Computed values

We ran DFT (r2SCAN) on an In-for-Al substitution (In_Al) in corundum (aluminum(III) oxide) (spin magnetic moments of 1 and 0 μB in charge states -1 and -2, respectively) (remark: one charge is never the lowest (negative U); this method missed its lab check) and found that its double acceptor level (-2/-1) above Ev is 6.63 eV and its double acceptor level (-2/-1) below Ec is 0.52 eV. We ran DD-r²SCAN on a P-for-Si substitution paired with a vacancy on the Si sublattice (P_Si–V_Si) in alpha-quartz silicon(IV) oxide in No. 154 (total magnetic moment 1 μB for q = -2 and 0 μB for q = -3, metastable configuration at q = -2) (remark: one charge is never the lowest (negative U); an unsure charge correction) and found that its triple acceptor level (-3/-2) above Ev is 6.79 eV and its triple acceptor level (-3/-2) below Ec is 3.79 eV. We ran DD-r²SCAN on a B-for-Si substitution paired with a P-for-Si substitution (B_Si–P_Si) in sinoite (disilicon dinitride oxide) (most stable configuration of each charge state) (remark: the pair may not be bound; not checked against measurements) and found that its transition level (-2/0) above Ev is 6.27 eV, its linear pressure coefficient of ε(0/-2) − E_VBM is 26 meV/GPa and its shift per unit pressure of the (0/-2) trap depth measured from the conduction band edge, EC − ET is 37 meV/GPa. We ran HISS on a Sb-for-Hf substitution (Sb_Hf) in ordered Hf0.5Zr0.5O2 in No. 7 (total magnetic moment 1 μB for q = -2 and 0 μB for q = -3, metastable configuration at q = -2) (remark: one charge is never the lowest (negative U); the same atoms are lower as another defect; this method missed its lab check) and found that its triple acceptor level (-3/-2) above Ev is 5.11 eV and its triple acceptor level (-3/-2) below Ec is 1.39 eV. We ran r²SCAN with HSE06 band edges on interstitial Zn (Zn_i) in ordered Ga0.875Al0.125As in No. 216 (atomically ordered alloy) (remark: a lower state may be missing; spin-orbit coupling matters here, and is left out) and found that its double donor level (+1/+2) above Ev is 0.96 eV and its double donor level (+1/+2) below Ec is 0.53 eV. We ran DD-RSH-CAM + a hydrogenic model with r²SCAN's band mass on Sr on Sb's site in rhombohedral Sb2Te3 in R-3m (remark: an unsure finite-size correction; spin-orbit coupling matters here, and is left out; this method missed its lab check) and found that its acceptor level (-1/0) above Ev is 0.00 eV and its acceptor level (-1/0) below Ec is 0.28 eV. When an extra La atom in amorphous Si4O5N2 (mean over cells' lowest sites) is calculated with HSE06 on r²SCAN geometries (remark: not checked against measurements; a learned potential made the glass), the transition level (+1/+3) above Ev is 1.59 eV. When interstitial Ag (Ag_i) in AlSb (aluminium antimonide) is calculated with DD-RSH-CAM (remark: a lower state may be missing; spin-orbit coupling matters here, and is left out; less sure for a partly filled d or f shell; a charge may not be stable; this method missed its lab check), the donor level (0/+1) above Ev is 1.40 eV and the donor level (0/+1) below Ec is 0.39 eV.